Computed values

| Formula | Space group | System | Theory | Remark | Result | measured |
|---|---|---|---|---|---|---|
| charge-compensated Al/Y co-doped polar orthorhombic HfO2 (Pca2_1) with Al on 6.25% and Y on 6.25% of cation sites and vacancies on 3.12% of O sites | - | stress-free, one quasi-random Hf28Al2Y2O62 cell | r2SCAN meta-GGA | not checked against measurements; the polar phase is strongly distorted | theoretical band gap (counting any defect levels) 4.7 eV | - |
| periodic (001) heterostructure of rutile-structured TiO2 and GeO2 | - | 2 and 1 cation planes in turn, stress-free, space group P21/c | HSE06 on r2SCAN+rVV10 geometries | not checked against measurements | theoretical band gap 3.0 eV | - |
| anatase TiO2 with 2 In for Ti and 2 interstitial H in 8 formula units | - | lowest arrangement found, stress-free, space group P1 | DFT-LDA | not checked against measurements | theoretical band gap 2.1 eV | - |
| Pca2₁ Hf0.5Zr0.5O2 with Gd on 12.5% and Nb on 12.5% of the cation sites | - | stress-free, one quasi-random Hf12Zr12Gd4Nb4O64 cell, uniform polarization reversal with oxygen crossing the cation planes, through Pbcm | HSE06 on r2SCAN+rVV10 geometries | 4f levels left out | theoretical band gap (at the transition state) 4.5 eV | - |
| gallium-doped ZrO2 in the polar Pca2_1 phase, Ga on 6.25% of cation sites with compensating V_O on 1.56% of O sites | - | (001) film at +3% biaxial strain, one quasi-random Zr30Ga2O63 cell | HSE06 on r2SCAN+rVV10 geometries | not checked against measurements; the polar phase is strongly distorted | theoretical band gap (counting any defect levels) 5.0 eV | - |
| AlN (wurtzite), Zn content 8.33% and Ti content 8.33% of cation sites | - | (0001) film at -1% biaxial strain, one quasi-random Al40Zn4Ti4N48 cell | r2SCAN meta-GGA | the same calculation in HSE06 missed its lab check | theoretical band gap (counting any defect levels) 2.1 eV | - |
| wurtzite ZnO doped with Si (2.08% of cation sites), charge-compensated by cation vacancies (2.08% of cation sites) | - | stress-free, one quasi-random Zn46SiO48 cell | HSE06 hybrid DFT | this method missed its lab check | theoretical band gap (counting any defect levels) 2.4 eV | - |
| R-type MoSe2 homobilayer with AbA BcB stacking | - | under a vertical pressure of 1 GPa, sites lettered from the bottom, anions in capitals | rev-vdW-DF2 | not checked against measurements | theoretical band gap 1.1 eV | - |
| P21/c-phase HfO2 with 6.25% of the cation sites taken by Gd and 3.12% of the anion sites taken by F | - | stress-free, one quasi-random Hf30Gd2O62F2 cell | HSE06 hybrid DFT | not checked against measurements; 4f levels left out | theoretical band gap (counting any defect levels) 5.8 eV | - |
| lutetium-doped Al0.83Sc0.17N, hexagonal BN-like polymorph with planarity enforced, 2.08% cation-site doping | - | stress-free, one quasi-random Al39Sc8LuN48 cell | HSE06 on r2SCAN+rVV10 geometries | this method missed its lab check | theoretical band gap (counting any defect levels) 3.4 eV | - |
| polar orthorhombic (Pca21) HfO2 with uncompensated vacancies on 1.56% of the O sites | - | clamped to the polar phase's (001) plane at +2% biaxial strain, in its own lowest orientation, Hf32O63 cell | HSE06 on r2SCAN+rVV10 geometries | not checked against measurements | theoretical band gap (counting any defect levels) 2.7 eV | - |
| O-deficient, La-doped monoclinic Hf0.5Zr0.5O2 (P21/c), 6.25% of cation sites holding La and 1.56% of O sites empty for charge neutrality | - | clamped to the polar phase's (111) plane at +2% biaxial strain, in its own lowest orientation, one quasi-random Hf15Zr15La2O63 cell | DFT-LDA | not checked against measurements | theoretical band gap (counting any defect levels) 3.5 eV | - |
| polar orthorhombic (Pca21) HfO2 with Pb on 6.25% of the cation sites and compensating vacancies on 3.12% of the O sites | - | stress-free, one quasi-random Hf30Pb2O62 cell, lowest unconstrained path found for polarization reversal in 32 formula units | HSE06 on r2SCAN+rVV10 geometries | - | theoretical band gap (at the transition state) 4.2 eV | - |
| Cd-doped antipolar orthorhombic Pbca ZrO2 with 3.12% Cd on the cation sites and 1.56% charge-compensating O vacancies on the O sites | - | stress-free, one quasi-random Zr31CdO63 cell | HSE06 on r2SCAN+rVV10 geometries | not checked against measurements | theoretical band gap (counting any defect levels) 4.8 eV | - |
| gallium-doped Hf0.5Zr0.5O2 in the polar Pca2_1 phase, Ga on 6.25% of cation sites with compensating V_O on 1.56% of O sites | - | (111) film at 0% biaxial strain, one quasi-random Hf15Zr15Ga2O63 cell, uniform polarization reversal with oxygen crossing the cation planes, through Pbcm | HSE06 on r2SCAN+rVV10 geometries | - | theoretical band gap (at the transition state) 4.9 eV | - |
| the 180° domain wall on (10-10) in wurtzite CdS | - | the zigzag inversion boundary IDB* | r2SCAN+rVV10 | not checked against measurements; small changes of the gap are unreliable | theoretical band gap (of a single domain, on the supercell's k-mesh) 1.6 eV; theoretical band gap (with the walls, on the supercell's k-mesh) 1.6 eV; valence band edge relative to a single domain's 0.01 eV; conduction band edge relative to a single domain's 0.03 eV | - |
| Gd-substituted wurtzite AlN (16.7% cation-site substitution) | - | (0001) film at -3% biaxial strain, one quasi-random Al40Gd8N48 cell, lowest unconstrained path found for polarization reversal in 48 formula units | HSE06 on r2SCAN+rVV10 geometries | 4f levels left out | theoretical band gap (at the transition state) 3.9 eV | - |
| R-type WS2 homobilayer with AbA BcB stacking | - | at +4% biaxial strain, sites lettered from the bottom, anions in capitals | r2SCAN+rVV10 | not checked against measurements | theoretical band gap 0.6 eV | - |
| ZrO2 in the antipolar Pbca structure, dual-substituted on the cation sublattice with 6.25% Gd and 6.25% Ta | - | stress-free, one quasi-random Zr28Gd2Ta2O64 cell | HSE06 on r2SCAN+rVV10 geometries | not checked against measurements; 4f levels left out | theoretical band gap (counting any defect levels) 5.2 eV | - |
| O-deficient, Y-doped monoclinic ZrO2 (P21/c), 6.25% of cation sites holding Y and 1.56% of O sites empty for charge neutrality | - | clamped to the polar phase's (001) plane at +2% biaxial strain, in its own lowest orientation, one quasi-random Zr30Y2O63 cell | HSE06 on r2SCAN+rVV10 geometries | not checked against measurements | theoretical band gap (counting any defect levels) 5.1 eV | - |
| B-substituted wurtzite AlN (16.7% cation-site substitution) | - | (0001) film at +2% biaxial strain, one quasi-random Al40B8N48 cell | HSE06 on r2SCAN+rVV10 geometries | this method missed its lab check | theoretical band gap (counting any defect levels) 5.4 eV | - |
| AlN (wurtzite), Sr content 8.33% and Zr content 8.33% of cation sites | - | stress-free, one quasi-random Al40Sr4Zr4N48 cell | DFT-LDA | the same calculation in HSE06 missed its lab check | theoretical band gap (counting any defect levels) 2.1 eV | - |
| HfO2 in the tetragonal P42/nmc phase | - | clamped to the polar phase's (001) plane at +1% biaxial strain, in its own lowest orientation | HSE06 on r2SCAN+rVV10 geometries | not checked against measurements | theoretical band gap 6.4 eV | - |
| wurtzite Al0.75Sc0.25N doped with Zr (6.25% of cation sites), charge-compensated by cation vacancies (2.08% of cation sites) | - | (0001) film at 0% biaxial strain, one quasi-random Al32Sc12Zr3N48 cell | DFT-LDA | the same calculation in HSE06 missed its lab check | theoretical band gap (counting any defect levels) 2.4 eV | - |
| Th2S3-type Ti2O3 | Pnma | - | rev-vdW-DF2 | on a k-mesh that can miss the band edges | theoretical band gap 0.2 eV | Ti2O3 (corundum, R-3c): band gap = 0.1 eV (approximate, low-temperature insulating phase) |
| monoclinic (P21/c) HfO2 with Zr on 75% of the cation sites, with the dopants filling adjacent cation planes in turn, normal to the polar phase's b axis | - | stress-free, Zr24Hf8O64 cell | HSE06 on r2SCAN+rVV10 geometries | - | theoretical band gap (counting any defect levels) 5.3 eV | - |
| Pca2₁ Hf0.5Zr0.5O2 with Ca on 6.25% and W on 6.25% of the cation sites | - | stress-free, one quasi-random Hf14Zr14Ca2W2O64 cell | DFT (PBEsol) | not checked against measurements | theoretical band gap (counting any defect levels) 2.6 eV | - |
| GaN (wurtzite), Ca content 16.7% and Nb content 8.33% of cation sites | - | stress-free, one quasi-random Ga36Ca8Nb4N48 cell | HSE06 hybrid DFT | this method missed its lab check | theoretical band gap (counting any defect levels) 2.5 eV | - |
| layered hexagonal phase of GaN containing magnesium at 8.33% and titanium at 8.33% of the cation sites, constrained to stay flat | - | stress-free, one quasi-random Ga40Mg4Ti4N48 cell | HSE06 on r2SCAN+rVV10 geometries | this method missed its lab check | theoretical band gap (counting any defect levels) 2.7 eV | - |
| Pca2₁ ZrO2 with La on 3.12% and Ta on 3.12% of the cation sites | - | stress-free, one quasi-random Zr30LaTaO64 cell, lowest unconstrained path found for polarization reversal in 32 formula units | HSE06 on r2SCAN+rVV10 geometries | - | theoretical band gap (at the transition state) 5.5 eV | - |
| rutile-type TiO2 with 1 Sc and 1 Sb substituted on the Ti sublattice per 8-formula-unit cell | - | lowest arrangement found, stress-free, space group C2/m | DD-PBE0 on r2SCAN+rVV10 geometries | not checked against measurements | theoretical band gap 3.4 eV | - |
| Si-alloyed polar Pca2₁ HfO2 with Si on 6.25% of cation sites | - | (001) film at +1% biaxial strain, one quasi-random Hf30Si2O64 cell | DFT-LDA | not checked against measurements; the polar phase is strongly distorted | theoretical band gap (counting any defect levels) 4.3 eV | - |